Formula & Theory & Cell volume per atom [A^3/atom] \\
\hline
chalcopyrite SnCdAs$_2$ & PET-OMat-S (machine-learned potential) & 29.6 \\